{"compound": "Fe3Co", "space_group": "Immm", "method": "r²SCAN", "unit-cell parameter a [Å]": 2.832, "b [Å]": 4.010, "lattice parameter c [Å]": 8.086, "ρ [g/cm3]": 8.190, "mean nearest-neighbour distance [Å]": 2.444, "minimum first-shell coordination distance d_min of Fe [Å]": 2.440}